First-principles data

r2SCAN+rVV10 run on Pca2_1 Hf₀.₅Zr₀.₅O₂ (101) slab in vacuum (8 cation layers), polar axis along c, alternating Hf and Zr planes, 3 H₂O adsorbed per 37 Å² surface cell on each side (remark: not checked against measurements; it may have no barrier to the lower form; sensitive to the arrangement of H; only metastable; the k-mesh can miss a band edge) finished: electron affinity from the bulk CBM at the positive polar surface = 0.49 eV